Calculated properties

At the optB88-vdW//r2SCAN+rVV10 level, the reaction O-[C5H15N2Si]* + Ru(EtCp)2 → O-Ru(EtCp)* + [C5H15N2Si]EtCp (Ru(EtCp)2 = bis(ethylcyclopentadienyl)ruthenium) at a full inhibitor layer of tris(dimethylamino)(methyl)silane (bound by SiMe(NMe2)3 + H* → SiC5H15N2* + C2H7N; 1.4 per nm²) on a-SiO$_2$ (4.1 OH/nm²) (A = 1.45 nm² per cell) (remark: not checked against measurements; from a constrained structure, not a true saddle; one patch of a glass that a learned potential made; the slab has a lower form) shows a transition-state energy relative to the separated reactants of 3.58 eV and an activation energy from the adsorbed state of 4.74 eV. At the optB88-vdW//r2SCAN+rVV10 level, the reaction Hf(NEtMe)4 → C12H31HfN4* + H* (by C-H scission; Hf(NEtMe)4 = tetrakis(ethylmethylamido)hafnium) at a full inhibitor layer of butylphosphonic acid (bound by BuPO3H2 → PC4H10O3* + ½ H2; 5.7 per nm²) on bare Ru(0001) (1.57 nm² cell) (remark: not checked against measurements; a structure isn't fully relaxed; a surface atom is drawn up, over an unknown barrier; from a constrained structure, not a true saddle; its electronic state is in doubt; the inhibitors move aside, over an unknown barrier; the reference layer relaxed to a lower form) shows a transition-state energy relative to the separated reactants of 7.78 eV, an activation energy from the adsorbed state of 8.71 eV and a transition-state energy difference between the inhibited and uninhibited surfaces (inhibited − uninhibited, each at its best site) of 10.41 eV. According to r2SCAN+rVV10, the reaction MoCl5 → MoCl4* + Cl* at a full inhibitor layer of acetic acid (bound by AcOH → C2H3O2* + ½ H2; 7.4 per nm²), less one molecule per cell, on bare W(110) slab (A = 1.48 nm² per cell) (remark: not checked against measurements; the inhibitors move aside, over an unknown barrier) has a transition-state energy relative to the separated reactants of -1.00 eV and a transition-state energy difference between the inhibited and uninhibited surfaces (inhibited − uninhibited, each at its best site) of 5.76 eV. At the r2SCAN+rVV10 level, the reaction RuO4 → RuO4* (in which the surface's Si-N bond parts) at a full inhibitor layer of methanesulfonic acid (bound by MeSO3H + NH2* → CH3SO3* + NH3; 3.4 per nm²), less one molecule per cell, on amorphous Si3N4 with 4.3 NH2 and 4.3 NH per nm² (1.16 nm² cell) (remark: not checked against measurements; a structure isn't fully relaxed; from a constrained structure, not a true saddle; its edge-sharing tetrahedra may be unusually reactive; one patch of a glass that a learned potential made; the slab has a lower form) shows a transition-state energy relative to the separated reactants of 2.90 eV, an activation energy from the adsorbed state of 3.61 eV and a transition-state energy difference between the inhibited and uninhibited surfaces (inhibited − uninhibited, each at its best site) of 2.50 eV.